## Si at the Σ19 (116)[1-10] symmetric tilt grain boundary in bcc Mo, substituting for Mo, 3.27 solute atoms per nm²
r2SCAN results
shortest Si–Mo interatomic distance: 2.50 Å
Si solute Bader net charge: -0.64 e
increase in normal expansion over the pure, solute-free grain boundary: -0.27 Å